reaction SiH3CH3* → CH3* + SiH3* on Si-terminated CoSi2(111) precovered with 5.4 CH3 per nm², simulation cell of 1.12 nm² in the surface plane / harmonic transition-state theory on optB88-vdW//rev-vdW-DF2 (remark: the same calculation in rev-vdW-DF2 missed its lab check on clean surfaces' barriers; the surface itself rearranges; the layer rearranges into a lower form than its reference) / log10 of the reverse rate coefficient in s⁻¹ per surface site at 300 °C, for unit coverages of the reacting species: -9.7
the reaction RuH2(PF3)2* → RuH2(PF3)* + PF3* on Al/Ru-terminated RuAl(110) / harmonic transition-state theory on r²SCAN+rVV10//rev-vdW-DF2 (remark: the same calculation in rev-vdW-DF2 missed its lab check on barriers; a ligand is bound by another atom than usual; the slab's lower magnetic state isn't used) / log10 of the reverse rate coefficient in s⁻¹ per surface site at 300 °C, for unit coverages of the reacting species: 7.4